DFT results

lanthanum zinc oxide (La2ZnO2) (space group I4/mmm, tetragonal)
functional: vdW-DF-cx
elastic modulus C33: 89.01 GPa
elastic modulus C44: 19.16 GPa
VRH Poisson's ratio: 0.302
polycrystalline P-wave velocity: 4.234 km/s
transverse elastic wave velocity in the polycrystal: 2.255 km/s
θ_D from elastic constants: 270.6 K

MgZn4S4Te (space group R3m, rhombohedral)
functional: r2SCAN
remark: without LO-TO splitting
ω_max(Γ): 380 cm⁻¹

LuSc5N6 (space group P-3m1)
functional: r2SCAN
crystal density: 5.726 g/cc
mean nearest-neighbour (NN) spacing: 2.265 Å
lattice constant a: 3.210 Å
c: 15.72 Å
mean distance between the lutetium site and the 6 closest atoms: 2.316 Å

H2InBr5 (space group P1, triclinic)
functional: PET-OMat-S+D3(BJ) (machine-learned potential)
ΔE_f: -0.74 eV/atom